First-principles data

With optB88-vdW//rev-vdW-DF2, we obtain for the reaction CNH2* → CNH* + H* on Co(0001) (remark: not checked against measurements) an energy of reaction with all species adsorbed separately of 0.18 eV. Calculations on an O atom (bonded to 1 In, 1 Ga and 1 Zn; 3.09 Å from the defect) at an O vacancy holding one H (charge +1; as H on metal; the missing O was bonded to 1 In, 1 Ga and 2 Zn; nearest metals Ga at 1.9 Å, Zn at 2.0 Å, In at 2.3 Å, Zn at 2.6 Å and Ga at 3.5 Å) in amorphous InGaZnO4 of low density (5.53 g/cm³) with DFT (r2SCAN) (remark: not checked against measurements; a learned potential made the glass; without the cell's charged background, about 0.2 eV higher per unit of positive charge; with the core hole its sign may differ) yield an O 1s BE shift (initial state only) vs. mean O BE of the defect-free film of 0.14 eV and an O 1s binding energy shift in the initial-state approximation, relative to the same atom without the defect of 0.16 eV. Calculations on S substituting for Si at the coincidence interface of B20 CoSi(001) with Ru(0001) (one solute atom per 0.96 nm², matched at 5:15 surface cells, rotated by 11.6°, Ru strained by 2.5% and -1.4%) with DFT (r2SCAN) (remark: this method missed its lab check; an idealized interface, with no sites tried inside the Ru; the host has moments that may be an artifact; the interface was relaxed in a higher electronic state; the conductor would break within itself first) yield a solute-induced change in the work of separation per solute atom in the Rice-Wang model, solute on the CoSi side after fracture (negative = embrittling) of -1.31 eV and a change in Griffith work of interfacial separation due to the solute, per unit area, solute on the CoSi free surface after cleavage of -0.22 J m-2. With RPBE//rev-vdW-DF2, we obtain for MoHO$_2$Cl(a) → MoO$_2$Cl(a) + H(a) on the Mo(110) facet (remark: this method puts whole depositions too far uphill) an energy of reaction with all species adsorbed separately of -0.04 eV. With RPBE//rev-vdW-DF2, we obtain for CH$_3$CCHCCH(ads) → CH$_2$CCHCCH(ads) + H(ads) on CoAl(110) with mixed Al/Co termination an energy barrier for the surface reaction from the adsorbed initial state of 0.93 eV. With rev-vdW-DF2, we obtain for Ru(cyclo[CH2CHCHCHCHCH])(PhEt) adsorbed on Ru(0001) (PhEt: ethylbenzene) a q$_{ads}$ (Bader) of -0.67 e, an adsorbate-induced work function change, one adsorbate per 1.59 nm² of -1.41 eV and a maximum harmonic vibrational wavenumber of the adsorbate of 3074 cm^-1. Calculations on a defect pair of substitutional Pt and substitutional Al in silicon (charge 0, spin 1/2, about C1 symmetry, nucleus: Si with 3 Si at 2.34 to 2.36 Å and 1 Pt at 2.35 Å, with the most spin) with PBEsol on HSE06 geometries (remark: the isotropic part lacks core polarization) yield an isotropic hyperfine constant a(²⁹Si) of -40.8 MHz and an anisotropic ²⁹Si hyperfine constant b (A∥ = a + 2b) of -19.4 MHz. Calculations on the gas-phase DEA pathway of Si(NH$_2$)$_2$ with Si(NH$_2$)⁻ as the ionic fragment and NH$_2$ as the neutral fragment with CCSD(T)//ωB97X-D3(BJ) (remark: not checked against measurements; a ground state's spin is unsure) yield a minimum energy thermochemically required for the reaction at 0 K of 4.22 eV. Calculations on the reaction O-H* + HfCl4 → O-HfCl3* + HCl on methylated amorphous SiO2 (a model of SiOCH), with 2.8 Si-CH3 and 1.4 OH per nm² (1.45 nm² cell, gas at 10 Pa) with transition-state theory on optB88-vdW//r2SCAN+rVV10 (remark: not checked against measurements; one patch of a glass that a learned potential made; the slab may have a lower form) yield an Arrhenius activation energy for desorption of the gaseous product at 250 °C of 0.28 eV and a log10 of the rate coefficient for desorption of the gaseous product in s⁻¹ at 250 °C of 11.3. Calculations on the reaction O-H* + HfCl4 → O-HfCl3* + HCl (first ligand exchange) on OH-covered bixbyite In$_2$O$_3$(111), bridging OH site density 3.4 per nm² (1.78 nm² simulation cell) with r2SCAN+rVV10 (remark: other bonds change too) yield a ΔE$_{ZPE}$ of the overall reaction, from separated reactants to separated products of -0.10 eV. Calculations on gaseous Zn(vinyl)2 (name: divinylzinc) with PBE0-D3(BJ)//ωB97X-D3(BJ) (remark: not checked against measurements) yield a vertical ionization potential of 9.27 eV and an adiabatic ionization potential of 8.82 eV. With LC-ωPBE + transition-state theory with a kT/h prefactor, we obtain for an N dangling bond (backed by two Si and one Ga) near the interface of Si$_3$N$_4$ on the polar faces of GaN (1.4 Å into the amorphous Si3N4 from interface 1, the Ga face, (0001), of GaN against Si3N4, total charge 0, reaction: N• + H2 → N-H + H) (remark: one path at one site in one model; the dangling bond's spin starts on another atom; not checked against measurements) a log10(k$_f$/s⁻¹) with zero-point energy correction at 125 °C of 5.0, a log10(k$_f$/s⁻¹) with zero-point energy correction at 400 °C of 8.5, a log10(k$_{reverse}$ [s⁻¹]) at 125 °C, incl. ZPE of 3.4 and a log10(k$_{reverse}$ [s⁻¹]) at 400 °C, incl. ZPE of 7.5. With LAK on r2SCAN geometries, we obtain for an O atom (bonded to 3 In and 1 Ga; 3.39 Å from the defect) at an O vacancy holding two H (charge 0; as two H on metals; the missing O was bonded to 4 In; nearest metals In at 2.1 Å, In at 2.2 Å, In at 2.6 Å, In at 2.6 Å and In at 3.5 Å) in amorphous In-Ga-O with In:Ga = 2:1 (remark: such values missed their lab check; a learned potential made the glass) a ¹⁷O quadrupole coupling constant (C_Q) of 2.72 MHz. Calculations on the reaction O-H* + (O)2Hf(NEtMe)2* → (O)3Hf(NEtMe)* + HNEtMe (later ligand exchange; following O-H* + Hf(NEtMe)4 → O-Hf(NEtMe)3* + HNEtMe and then O-H* + O-Hf(NEtMe)3* → (O)2Hf(NEtMe)2* + HNEtMe; the grafted Hf is bonded to three O of the surface) on hydroxylated monoclinic HfO2(001), with 7.6 bridging OH per nm² (1.06 nm² cell) with r2SCAN+rVV10 (remark: may be largely strain) yield a Hf–O distance for the bond formed in the reaction, in the product of 1.95 Å. With hybrid DFT (HSE06), we obtain for oxygen vacancy near the Si$_4$O$_5$N$_2$/Si(001) interface (at a depth of 0.6 Å in amorphous Si$_4$O$_5$N$_2$ from interface 1, 2-fold coordinated by Si) (remark: one site in one model; one charge is only metastable; this method missed its lab check) a -1/-2 trap level above the valence band edge of amorphous Si$_4$O$_5$N$_2$ of 4.41 eV and a thermodynamic transition level (-1/-2), energy below the conduction band minimum of amorphous Si$_4$O$_5$N$_2$ of 1.59 eV. Calculations on interstitial C at the coincidence interface of C54 TiSi2(001) with Ru(0001) (1 solute atom per 0.79 nm², 1:3 surface cell match, 29.9° rotation, Ru strained by 2% and 1.4%, a < b < c setting) with DFT (PBEsol) (remark: the same calculation in r2SCAN missed its lab check; an idealized interface, with no sites tried inside the Ru; the conductor would break within itself first) yield a solute-induced change in the work of separation per solute atom in the Rice-Wang model, solute on the TiSi$_2$ side after fracture (negative = embrittling) of -1.46 eV. Calculations on GeO$_2$ (rutile) (stress-free, space group P42/mnm, the ideal rutile cell's axes a ≤ b) with DFT (PBEsol) (remark: the same calculation in PBEsol on the r2SCAN+rVV10 structure missed its lab check) yield an a-axis high-frequency permittivity ε$_∞$ of 4.30, a high-frequency dielectric constant along b of 4.30 and an optical-frequency dielectric constant for E ∥ c of 4.61. Calculations on an In atom (neighbours O at 2.10, 2.19, 2.22, 2.27 and 2.28 Å; H at 1.89 Å; nearest metal In at 3.24 Å; 1.89 Å from the defect) at an O vacancy holding two H (charge 0; as two H on metals; the missing O was bonded to 2 In and 2 Zn; nearest metals In at 2.2 Å, In at 2.2 Å, Zn at 2.6 Å, Zn at 3.1 Å and In at 3.7 Å) in amorphous multicomponent oxide with In, Ga and Zn cations in a mole ratio of 2:1:2 with LAK on r2SCAN geometries (remark: such values missed their lab check, which had only other elements; a learned potential made the glass; the sign means little, as η is near 1) yield a quadrupole coupling constant C_Q of ¹¹⁵In of -113 MHz and an electric field gradient asymmetry parameter of 0.96. Calculations on cyclic CCH(O)CHCHCH adsorbed on the Rh(211) surface with rev-vdW-DF2 yield a q$_{ads}$ (Bader) of -0.74 e, an adsorbate-induced work function change, one adsorbate per 1.07 nm² of -0.51 eV and a maximum harmonic vibrational wavenumber of the adsorbate of 3072 cm^-1. Calculations on the gas-phase dissociative ionization e⁻ + SiMe(OEt) → Si(OEt)⁺ + CH3 + 2 e⁻ with PBE0-D3(BJ)//ωB97X-D3(BJ) (remark: not checked against measurements) yield a minimum energy thermochemically required for the reaction at 0 K of 9.28 eV. Calculations on the isolated neutral Bi–Bi diatomic system (lowest potential curve found, separated-atom asymptote set to zero) with scalar-relativistic CCSD(T) (remark: not checked against measurements) yield an interaction energy at a separation of 0.9 Å of 742.7 eV, an interaction energy at a separation of 1 Å of 470.8 eV and an interaction energy at a separation of 1.1 Å of 301.6 eV. Calculations on aqueous [Cu(C4H5NO4)(H2O)3] (octahedral, doublet, ligand bound by 1 amine N and 2 carboxyl O; ligand, in any protonation state: iminodiacetate) with B3LYP-D4/C-PCM with 12 explicit outer waters yield a mean coordination bond length ⟨Cu–O(carboxyl)⟩ of 2.008 Å, an average Cu–N(amine) bond length of 2.004 Å, a Cu–water bond distance (avg.) of 2.311 Å, a n$_{HB}$ donated to outer-shell waters of 7 and a hydrogen-bond number N$_{HB}$ (donor: outer waters, acceptor: solute) of 8. With r2SCAN+rVV10, we obtain for Gd-substituted wurtzite Al$_{0.83}$Sc$_{0.17}$N (4.17% cation-site substitution) (0 GPa, Al$_{38}$Sc$_8$Gd$_2$N$_{48}$ quasirandom supercell, single configuration, one polar domain) a frozen-ion piezoelectric constant e33 of -0.51 C/m², an e33^int of 2.42 C/m² and a C33 at fixed internal atomic coordinates of 401 GPa. With r2SCAN+rVV10, we obtain for wurtzite Al$_{0.67}$Sc$_{0.33}$N carrying Be on the cation sublattice at 2.08% site occupancy and O on the anion sublattice at 2.08% site occupancy (stress-free, Al$_{31}$Sc$_{16}$BeN$_{47}$O SQS supercell, one configuration) a v$_L$ along c at constant D of 8.80 km s⁻¹. With HSE06 on r2SCAN geometries, we obtain for an O atom (bonded to 3 Ga; 2.42 Å from the defect) at an O vacancy holding one H (charge +1; as H on metal; the missing O was bonded to 3 Ga; nearest metals Ga at 1.8 Å, Ga at 2.0 Å, Ga at 2.3 Å, Ga at 3.1 Å and Ga at 3.2 Å) in am-Ga$_2$O$_3$ (remark: such values missed their lab check; a learned potential made the glass) a ¹⁷O quadrupole coupling constant (C_Q) of 4.14 MHz. With scalar-relativistic r2SCAN, we obtain for a free pair of neutral cesium and platinum atoms (μ < 0 if Pt is δ−, lowest-energy electronic solution found) a dipole moment function μ(R) at R = 0.9 Å of 0.34 D, a dipole moment function μ(R) at R = 1 Å of -1.20 D, a dipole moment function μ(R) at R = 1.1 Å of -2.47 D, a dipole moment function μ(R) at R = 1.2 Å of -3.11 D, a dipole moment function μ(R) at R = 1.3 Å of -3.35 D and a dipole moment function μ(R) at R = 1.4 Å of -3.50 D. Calculations on the gas-phase reaction HfCp2(OEt)2 → HfCp2(OEt) + OEt with CCSD(T)//PBE0-D3(BJ) (remark: not checked against measurements) yield a reaction enthalpy for bond cleavage at 298 K of 434.0 kJ mol⁻¹. Calculations on the SiF adsorbate layer on the Si termination of C49-TiSi$_2$(021) (axis convention a < c < b) (periodic surface cell of 1.36 square nanometres) with rev-vdW-DF2 yield a Φ(θ = 0.7 nm⁻²) of 5.03 eV, a Bader net charge per adsorbed species (mean) at 0.7/nm² of -0.24 e, a Φ(θ = 2.2 nm⁻²) of 5.31 eV, a Bader net charge per adsorbed species (mean) at 2.2/nm² of -0.24 e, a Φ(θ = 3.7 nm⁻²) of 5.60 eV and a Bader net charge per adsorbed species (mean) at 3.7/nm² of -0.20 e. Calculations on 4H-SiC (P63mc) with Al on 1.56% of the C sites (7.6×10²⁰ cm⁻³) (periodic array of neutral dopants, site beside 4 Si (hexagonal), at the undoped r2SCAN lattice, site symmetry 3m, no spin-orbit coupling) with TASK on r2SCAN geometries (remark: not checked against measurements; another form is close in energy, and other methods may prefer it) yield a computed mean energy of the lowest minority-spin impurity band in the gap (above the valence band edge) of 1.10 eV, a computed bottom of the lowest minority-spin impurity band in the gap (above the valence band edge) of 1.06 eV, a computed top of the lowest minority-spin impurity band in the gap (above the valence band edge) of 1.11 eV, a fractional occupancy of the lowest in-gap impurity band in the minority spin channel of 100 %, a share on Al of the lowest minority-spin impurity band in the gap of 20 % and a weight of the lowest minority-spin in-gap impurity band on the atoms neighboring Al of 31 %. With DFT (r2SCAN), we obtain for a free-standing 1.18 nm diameter [0001] nanowire of MoP [P-6m2] (24 atoms per repeat, as Mo12P12, in a competing spin state with moments of up to 0.29 μB that sum to 0.81 μB) an energy difference E − E$_{NM}$ per 24-atom cell of 0.009 eV. With ωB97M-V//PBE0-D3(BJ), we obtain for the gas-phase reaction Hf(tBu)4 → HfH(tBu)3 + Me2C=CH2 (remark: not checked against measurements) a ΔrH(298 K) of 94.9 kJ mol⁻¹, a reaction free energy at 298 K and 1 bar of 32 kJ mol⁻¹, a reaction free energy at 500 K and 1 bar of -9 kJ mol⁻¹ and a reaction free energy at 700 K and 1 bar of -49 kJ mol⁻¹. Calculations on ZnEt2 adsorbed on bare Si0.5Ge0.5(100), with buckled dimers (p(2×2)) (coverage 0.82 per nm², reacted: split into ZnC2H5 (on Ge) and C2H5 (on Si), 1 Zn-C bond opened) with RPBE-D3//r2SCAN+rVV10 (remark: the same calculation in r2SCAN+rVV10 missed its lab check; one random arrangement of the alloy; other products may be lower) yield an E$_{ads}$ for reactive adsorption from the gas phase (negative if exothermic) of -2.27 eV.